Simulation summary

crystal & case & method & remark & thermochemical threshold energy at 0 K [eV] \\
\hline
dissociative electron attachment to gas-phase CCl$_{2}$Br$_{2}$ yielding CCl$_{2}$Br⁻ + Br & - & B2GP-PLYP-D3(BJ)//ωB97X-D3(BJ) & not checked against measurements & 0.16 \\
dissociative electron capture by gaseous SnHBr$_{3}$ to give SnHBr$_{2}$ + Br⁻ & - & PBE0-D3(BJ)//ωB97X-D3(BJ) & not checked against measurements & -0.14 \\
gas-phase ion-pair formation e⁻ + MoCp2F2 → MoCp2F⁺ + F⁻ + e⁻ & - & PBE0-D3(BJ)//ωB97X-D3(BJ) & not checked against measurements & 6.71 \\
gas-phase dissociative electron attachment e⁻ + NMe2 → NMe + CH3⁻ & parent molecule: dimethylaminyl radical & r2SCAN-D4//ωB97X-D3(BJ) & not checked against measurements & 3.00 \\
gas-phase ion-pair dissociation e⁻ + W(O)H → WH⁺ + O⁻ + e⁻ & - & B2GP-PLYP-D3(BJ)//ωB97X-D3(BJ) & not checked against measurements & 13.90 \\
the gas-phase ion-pair formation e⁻ + CaMe2 → CaMe⁺ + CH3⁻ + e⁻ & - & PBE0-D3(BJ)//ωB97X-D3(BJ) & not checked against measurements & 7.57 \\
gas-phase dissociative electron attachment e⁻ + Si(nPr)(OMe)3 → Si(nPr)(OMe)2⁻ + OCH3 & - & B2GP-PLYP-D3(BJ)//ωB97X-D3(BJ) & not checked against measurements & 4.14 \\
gas-phase dissociative electron attachment e⁻ + BCl2(OMe) → BCl2⁻ + OCH3 & - & ωB97M-V//ωB97X-D3(BJ) & not checked against measurements & 4.43 \\
the gas-phase dissociative ionization e⁻ + ZnEt(NHMe) → ZnEt⁺ + NHMe + 2 e⁻ & - & r2SCAN-D4//ωB97X-D3(BJ) & not checked against measurements & 10.05 \\
the gas-phase dissociative electron attachment e⁻ + TeOF → TeF + O⁻ & - & PBE0-D3(BJ)//ωB97X-D3(BJ) & not checked against measurements & 2.49 \\
gas-phase ion-pair dissociation e⁻ + ZrCl$_{2}$Br → ZrClBr⁺ + Cl⁻ + e⁻ & - & r2SCAN-D4//ωB97X-D3(BJ) & not checked against measurements & 8.85 \\
reaction BH$_{2}$(AsH$_{3}$)(g) + e⁻ → BH$_{2}$⁻(g) + AsH$_{3}$(g) & - & ωB97M-V//ωB97X-D3(BJ) & not checked against measurements; a ground state's spin is unsure; the neutral has a lower form & 0.76 \\